DFT results

When Ba2MnO2S4Sr [I4/mmm] is calculated with vdW-DF (remark: doubtful: it includes the strain energy of another functional's geometry), the energy relative to the composition-weighted average of Ba2SrMnO6 and Ba2SrMnS6 in their Fm-3m forms is 1.552 meV/atom.